DFT results

Cr4Al11 (space group P-1), at 8 GPa / SOGGA / theoretical band-gap energy: 0.00 eV
Al5 Co1 Ta1 Ti3 (space group P4mm, No. 99) / r²SCAN / cell volume per atom: 15.2 A^3/atom
Au2In4Sn (space group I4mm), -1.2% uniaxial strain along [001] / PET-OMat-S (machine-learned potential) / cell volume per atom: 24.7 A^3/atom
ScPtCuSn (space group F-43m) / r²SCAN / D_calc: 10.33 g cm⁻³ / average nearest-neighbor distance ⟨dNN⟩: 2.804 angstrom / a: 6.476 angstrom / average distance from the Sn site to its 8 nearest neighbors: 2.804 angstrom